{"compound": "intermetallic Ag3Cu2Al3", "space_group": "P3m1", "system": "neutral Al antisite on the Cu site (next to 3 Al and 9 Cu), 32 atoms per supercell, pure elements as reference", "method": "HSE06", "remark": "doubtful: it includes the strain energy of another functional's geometry", "defect formation enthalpy ΔHf [eV]": -0.08}
{"compound": "intermetallic Ta3Mo5", "space_group": "R3m", "system": "neutral vacant Ta site (next to 4 Mo and 4 Ta), 32-atom simulation cell", "method": "rVV10", "density of states within about 0.4 eV of the Fermi energy [states/eV per atom]": 0.682}
{"compound": "MgB2GeO6", "space_group": "R-3", "system": "neutral B vacancy, 40-atom cell", "method": "LDA", "net spin magnetisation per cell [μ_B]": 3, "maximum local spin moment [μ_B]": 0.674}
{"compound": "intermetallic AgCu9", "space_group": "C2/m", "method": "PET-MAD-S 1.6 (machine-learned potential)", "lowest zone-center optical phonon frequency (negative if imaginary) [cm-1]": 77.75}
{"compound": "(010)-oriented Cu2HgGeS3Se surface", "space_group": "Cm", "system": "film 7.8 angstroms in thickness", "method": "HSE06", "ionization potential [eV]": 6.40}
{"compound": "BiIn2SbTe6", "space_group": "Cm", "method": "r²SCANh", "calculated largest energy gap near the Fermi level [eV]": 0.448, "calculated occupied-unoccupied gap [eV]": 0.448}
{"compound": "Mg3Sc2SiO8", "space_group": "Cm", "method": "HSE06", "mean atomic volume [Å³/atom]": 10.9}
{"compound": "magnesium cadmium mercury telluride Mg2CdHgTe4", "space_group": "P3m1", "system": "substitutional Ga impurity at the Hg site, 1-in-4 replacement", "method": "r²SCAN+D3(BJ)", "remark": "doubtful: the moment doesn't fit the electron count, so bands are partly filled on this k-mesh", "calculated largest energy gap near the Fermi level [eV]": 0.641, "calculated occupied-unoccupied gap [eV]": 0.000}
{"compound": "Co2AlSi2", "space_group": "P-3m1", "method": "HSE06", "density of states within about 0.2 eV of the Fermi energy [states/eV per atom]": 0.220}
{"compound": "rubidium thallium indium iodide Rb2TlInI4", "space_group": "P2/m", "system": "substitutional Br impurity at the I site (next to 2 In, 3 Rb and 1 Tl), 1-in-16 replacement", "method": "PBEsol", "substitution energy E_sub [eV]": -0.32}
{"compound": "LiNbO3-type ZnSnO3", "space_group": "R3c", "system": "substitutional Re impurity at the Zn site, 1-in-8 replacement", "measured": "undoped ZnSnO3 (R3c): band gap = 3.4 eV", "method": "HISS", "calculated largest energy gap near the Fermi level [eV]": 1.437, "calculated occupied-unoccupied gap [eV]": 1.277, "net spin magnetisation per cell [μ_B]": 3}
{"compound": "barium strontium tantalum oxide Ba3SrTa2O9", "space_group": "P-3m1", "system": "substitutional Rb impurity at the Ba site (12-fold site), 11.1% Rb doping", "method": "TASK", "calculated largest energy gap near the Fermi level [eV]": 4.455, "calculated occupied-unoccupied gap [eV]": 0.000}
{"compound": "Ti3Mn4Cr", "space_group": "Im-3m", "method": "LDA", "remark": "doubtful: the smearing may have much effect on the result", "net magnetic moment μ [μB per atom]": 0.00}
{"compound": "(010)-oriented intermetallic SrRhBi surface", "space_group": "P21/m", "system": "film 11.3 angstroms in thickness", "method": "PET-OMat-S (machine-learned potential)", "surface energy σ [J/m^2]": 0.75}
{"compound": "silver indium gallium selenide Ag3In2GaSe6", "space_group": "C2/m", "method": "r2SCAN", "density of states within about 0.4 eV of the Fermi energy [states/eV per atom]": 0.269, "energy relative to the composition-weighted average of AgInSe2 and AgGaSe2 in their R-3m forms [meV per atom]": 6.485}
{"compound": "Ba2Sr2SnS5", "space_group": "Cm", "method": "TASK", "CBM effective mass [m0]": 0.29}
{"compound": "LaZnAsN", "space_group": "P63mc", "method": "PET-OMAD-S (machine-learned potential)", "lowest zone-center optical phonon frequency (negative if imaginary) [cm-1]": 43.29}
{"compound": "indium selenide In3Se4", "space_group": "C2/m", "method": "r²SCAN+D3(BJ)", "density of states within about 0.4 eV of the Fermi energy [states/eV per atom]": 0.166}
{"compound": "tantalum aluminum carbide Ta3AlC2", "space_group": "P63/mmc", "system": "substitutional Ti impurity at the Ta site (3-fold site), 1-in-24 replacement", "method": "PBEsol", "substitution energy E_sub [eV]": -0.57}
{"compound": "MgCdSSe", "space_group": "Pmc21", "system": "(010) surface, 7.2 Å film", "method": "HISS", "calculated band-gap energy [eV]": 3.36}
{"compound": "Ge5Si", "space_group": "P21/m", "system": "(010) surface, 4.0 Å film, hydrogen-capped", "method": "HSE06", "slab thickness between the outermost non-H nuclei [Å]": 1.954, "shortest distance between non-H atoms [Å]": 2.382}
{"compound": "zirconium aluminum arsenide Zr4AlAs", "space_group": "P4/mcc", "method": "HSE06", "density of states within about 0.4 eV of the Fermi energy [states/eV per atom]": 0.496}
{"compound": "Ti2Nb2CN3", "space_group": "P4mm", "system": "(110) surface, 4.3 Å film", "method": "PBEsol", "work function Φ [eV]": 3.11}
{"compound": "strontium ruthenium lead oxide SrRuPb2O6", "space_group": "P21/c", "method": "r2SCAN", "density of states within about 0.4 eV of the Fermi energy [states/eV per atom]": 0.202, "spin polarisation of the electronic states near the Fermi level [%]": 74.56, "maximum local spin moment [μ_B]": 1.620}